Calculated properties

rev-vdW-DF2 gives Zn$_{2}$SrSb$_{2}$ (P$\bar{3}$m1, No. 164) (+2.4% strain along [1$\bar{1}$00], no Poisson relaxation) a density of states within about 0.2 eV of the Fermi energy of 0.055 states/eV per atom. LAK gives Ga$_{2}$InBN$_{4}$ (P$\bar{4}$m2, No. 115) a theoretical electronic band gap of 1.8 eV. r²SCAN gives ZnPdO$_{2}$ (R$\bar{3}$m, No. 166) a density of states within about 0.2 eV of the Fermi energy of 0.661 states/eV per atom and an average Fermi velocity of 3.813 10⁵ m/s. SevenNet-l3i5 (machine-learned potential) gives Mg$_{7}$PbS$_{6}$Se$_{2}$ (P3m1, No. 156) an elastic constant C$_{11}$ of 70.84 GPa, an elastic constant C$_{12}$ of 39.02 GPa, an elastic constant C$_{13}$ of 33.87 GPa, an elastic constant C$_{33}$ of 85.38 GPa and an elastic constant C$_{44}$ of -2.71 GPa. r²SCAN gives TiZnCu$_{2}$Se$_{4}$ (I$\bar{4}$2m, No. 121) a theoretical density of 5.252 g/cm³, an average nearest-neighbor distance of 2.418 Å, a lattice parameter along the a axis of 5.631 Å, a unit cell dimension c of 11.10 Å and an avg. NN distance at the Ti site (4 neighbors) of 2.422 Å. PET-MAD-S 1.6 (machine-learned potential) predicts that alpha-PtTi ((100) in-plane biaxial strain of +1%) has an E$_{strain}$ of 3.049 meV/atom and a mean in-plane normal stress in the tension-positive convention of 3.067 GPa. HSE06 gives SC16 gallium monoarsenide (ε_[111] = -1.5%, uniaxial) a theoretical electronic band gap of 0.0 eV. Measurements on unstrained GaAs (sphalerite, F-43m) find a band gap of 1.43 eV (at Γ). HSE06 predicts that Al$_{2}$Cu$_{2}$PtIr (Fmm2, No. 42) has a theoretical electronic band gap of 0.0 eV. SevenNet-0 (machine-learned potential) predicts that NiTi$_{4}$ (I4/m, No. 87) has an average volume per atom of 15 Å³ per atom. r²SCAN predicts that TiCu (Pm$\bar{3}$m, No. 221) (fixed CuHf cell) has a net spin moment of 0.5 μ_B/atom. r²SCAN predicts that IrLiRbCl$_{6}$ (P312, No. 149) has a density of states within about 0.4 eV of the Fermi energy of 0.516 states/eV per atom, a spin polarisation in the vicinity of the Fermi level of -61.47 % and a maximum spin magnetic moment on a single atom of 0.598 μ_B. r2SCAN+D3(BJ) gives oxygen difluoride (Pnma, No. 62) (at p = 8 GPa) (remark: doubtful) a lattice parameter along the a axis of 9.020 Å, a b-axis lattice constant of 2.755 Å, a unit cell dimension c of 4.805 Å, a theoretical density of 3.003 g/cm³, an average nearest-neighbor distance of 1.411 Å and a minimum first-shell coordination distance d$_{min}$ of O of 1.410 Å. PBEsol predicts that In$_{2}$Hf$_{5}$N$_{3}$ (R$\bar{3}$m, No. 166) has a density of states within about 0.2 eV of the Fermi energy of 0.368 states/eV per atom. HSE06 predicts that PtSn$_{3}$S$_{6}$Se$_{2}$ (C2/m, No. 12) has a theoretical electronic band gap of 1.7 eV. SevenNet-l3i5 (machine-learned potential) gives Ir$_{2}$Nb$_{5}$Ti (P$\bar{4}$m2, No. 115) a formation enthalpy of -0.4 eV per atom. HSE06 gives HgCd$_{2}$S$_{2}$Te (Cm, No. 8) (at p = 3 GPa) an average volume per atom of 27 Å³ per atom.